1. orthorhombic ordered Pd2Sb0.5P0.5 (No. 36): DFT (r2SCAN) mean atoms-in-molecules (AIM) charge on Pd -0.13 e, mean atoms-in-molecules (AIM) charge on Sb 0.46 e, mean atoms-in-molecules (AIM) charge on P 0.04 e
2. MoCrB3 (Cmcm): DFT (r2SCAN) mean atoms-in-molecules (AIM) charge on Mo 1.04 e, mean atoms-in-molecules (AIM) charge on Cr 0.91 e, mean atoms-in-molecules (AIM) charge on B -0.65 e